Within HISS, In3 Mg2 [R-3m] is found to have a density of states within about 0.2 eV of the Fermi level of 0.324 states/eV per atom.